Simulation summary

rhombohedral Mg$_2$SnGeO$_6$ (space group No. 146) was studied in SevenNet-0 (machine-learned potential) (remark: without LO-TO splitting), where its ω$_{max}$(Γ) equals 628 cm⁻¹. tetragonal Pt$_2$GeSi$_2$ (space group No. 139) was studied in MACE-MPA-0 (machine-learned potential) (remark: doubtful: it relaxed to a cell whose proportions differ from the given one's by over 8%; without LO-TO splitting), where its ω$_{max}$(Γ) equals 422 cm⁻¹.